Calculated properties

Crystal & Space group & Case & Method & Remark & Result \\
\hline
PdIn$_4$ & I4$_1$/a & - & DFT (PBEsol) & - & density of states N(E) averaged over approximately E$_F$ ± 0.2 eV 0.392 states/eV per atom \\
LaNiSn & P63/mmc & - & r2SCAN meta-GGA & doubtful: it relaxed to a cell whose proportions differ from the given one's by over 8% & density of states N(E) averaged over approximately E$_F$ ± 0.2 eV 1.218 states/eV per atom \\
Hf$_2$AlN & R3m & lattice parameters set to Hf$_2$InN values & AM05 & - & density of states N(E) averaged over approximately E$_F$ ± 0.2 eV 0.377 states/eV per atom; mean Fermi velocity ⟨v$_F$⟩ 4.785 10⁵ m/s \\
Ti$_3$NbC$_2$N$_2$ & R$\bar{3}$m & - & N12 & - & density of states N(E) averaged over approximately E$_F$ ± 0.2 eV 0.369 states/eV per atom \\
Al$_4$NAs$_3$ & Pmm2 & - & DFT-LDA & - & density of states N(E) averaged over approximately E$_F$ ± 0.2 eV 0.036 states/eV per atom \\
Y$_4$PtAl$_3$ & Pmm2 & -4.5% biaxial strain in (010), no Poisson relaxation & r2SCAN meta-GGA & - & density of states N(E) averaged over approximately E$_F$ ± 0.2 eV 0.749 states/eV per atom; strain energy per atom 55.22 meV per atom; ⟨σ$_∥$⟩ (tension positive) -8.990 GPa \\
Hf$_2$Fe$_3$Ni$_4$ & C2/m & - & optPBE-vdW & - & density of states N(E) averaged over approximately E$_F$ ± 0.2 eV 1.026 states/eV per atom; degree of spin polarisation around E$_F$ -12.64 %; largest on-site spin moment 1.430 μB \\
LaInH$_6$ & R$\bar{3}$m & lattice parameters set to LaRhH$_6$ values & r²SCAN+rVV10 & - & density of states N(E) averaged over approximately E$_F$ ± 0.2 eV 0.071 states/eV per atom \\
A15 V3Au & Pm-3n & +1% uniaxial strain along [001] & MS-PBEl & - & density of states N(E) averaged over approximately E$_F$ ± 0.2 eV 1.580 states/eV per atom; strain energy per atom 1.216 meV per atom; σ (uniaxial, tension positive) 2.607 GPa \\
NpN$_2$ & Fm$\bar{3}$m & - & DFT (PBEsol) & - & density of states N(E) averaged over approximately E$_F$ ± 0.2 eV 1.167 states/eV per atom; mean Fermi velocity ⟨v$_F$⟩ 1.199 10⁵ m/s; degree of spin polarisation around E$_F$ 96.40 %; VRH shear modulus G 106.3 GPa; aggregate Young's modulus Y (VRH) 281.2 GPa; elastic constant C$_{11}$ 503.2 GPa \\
HfCo$_2$NiSi$_5$ & P3m1 & -1.6% uniaxial strain parallel to [0001] & r2SCAN meta-GGA & - & density of states N(E) averaged over approximately E$_F$ ± 0.2 eV 0.357 states/eV per atom; strain energy per atom 2.029 meV per atom; σ (uniaxial, tension positive) -2.576 GPa \\
Co$_2$CuAl$_4$ & C2/m & - & DFT (PBEsol) & - & density of states N(E) averaged over approximately E$_F$ ± 0.2 eV 0.713 states/eV per atom; degree of spin polarisation around E$_F$ -22.15 %; largest on-site spin moment 0.343 μB \\